First-principles data

formula	space group	functional	lowest zone-center optical phonon frequency (negative if imaginary) [1/cm]
Al2AsSb	#156	DFT-PBEsol	52.98